crystal & symmetry & functional & result \\
\hline
TaNi$_{14}$Cu & No. 123 & r2SCAN & saturation magnetic polarisation J$_{s}$ 0.49 T; spin polarization P at the Fermi energy -68 % \\
Rb2BaNpS4 & P2/m & r2SCAN+rVV10 & saturation magnetic polarisation J$_{s}$ 0.14 T \\
Mn$_{3}$F$_{8}$·12H$_{2}$O & No. 2 & r2SCAN+U+rVV10 & saturation magnetic polarisation J$_{s}$ 0.37 T \\
Zr$_{6}$GaC$_{4}$ & No. 63 & r2SCAN & saturation magnetic polarisation J$_{s}$ 0.021 T; spin polarization P at the Fermi energy 0.0 % \\
Ba$_{5}$Pt$_{2}$GaO$_{11}$ & No. 62 & r2SCAN & saturation magnetic polarisation J$_{s}$ 0.038 T; spin polarization P at the Fermi energy -97 % \\
Nb5Cr4Fe & P4/mmm & r2SCAN & saturation magnetic polarisation J$_{s}$ 0.16 T; spin polarization P at the Fermi energy -57 % \\
RbPuSnBr$_{6}$ & No. 1 & r2SCAN+rVV10 & saturation magnetic polarisation J$_{s}$ 0.19 T \\
In$_{2}$CrF$_{5}$ & No. 2 & r2SCAN+U & saturation magnetic polarisation J$_{s}$ 0.26 T \\
NaYb2OsO6 & Pmn21 & r2SCAN & saturation magnetic polarisation J$_{s}$ 0.088 T \\
Li2CaUF8 & I-4 & r2SCAN+U & saturation magnetic polarisation J$_{s}$ 0.16 T \\
Ba2CaFeO6 & Fm-3m & r2SCAN+U & saturation magnetic polarisation J$_{s}$ 0.33 T; spin polarization P at the Fermi energy -100 % \\
Ca$_{2}$CuF$_{6}$ & No. 64 & r2SCAN+U & saturation magnetic polarisation J$_{s}$ 0.10 T \\
Li$_{2}$PaGeSe$_{4}$ & No. 10 & r2SCAN & saturation magnetic polarisation J$_{s}$ 0.064 T; spin polarization P at the Fermi energy 100 % \\
Ca$_{6}$La$_{2}$Mn$_{7}$CrO$_{24}$ & No. 2 & r2SCAN+U & saturation magnetic polarisation J$_{s}$ 0.51 T; spin polarization P at the Fermi energy 100 % \\
Sr5Np5O18 & P-1 & r2SCAN+U & saturation magnetic polarisation J$_{s}$ 0.25 T \\
Y4Sn2Sb & I-42d & r2SCAN & saturation magnetic polarisation J$_{s}$ 0.059 T; spin polarization P at the Fermi energy 92 % \\
KYb(CO3)2 & C2/c & r2SCAN & saturation magnetic polarisation J$_{s}$ 0.092 T \\
V4O5(PO4)2 & P1 & r2SCAN+U & saturation magnetic polarisation J$_{s}$ 0.23 T \\
KEu(SeO$_{4}$)$_{2}$ & No. 2 & r2SCAN & saturation magnetic polarisation J$_{s}$ 0.39 T \\
MgFeRh$_{2}$ & No. 123 & r2SCAN & saturation magnetic polarisation J$_{s}$ 0.93 T; spin polarization P at the Fermi energy 15 % \\
MnCo3N & Pm-3m & r2SCAN & saturation magnetic polarisation J$_{s}$ 1.87 T; spin polarization P at the Fermi energy -15 % \\
LiUAsN & No. 129 & r2SCAN & saturation magnetic polarisation J$_{s}$ 0.18 T; spin polarization P at the Fermi energy 98 % \\
ScTa$_{2}$Ru$_{3}$ & No. 123 & r2SCAN & saturation magnetic polarisation J$_{s}$ 0.034 T; spin polarization P at the Fermi energy 34 % \\
BiMoF$_{6}$ & No. 148 & r2SCAN+U & saturation magnetic polarisation J$_{s}$ 0.27 T \\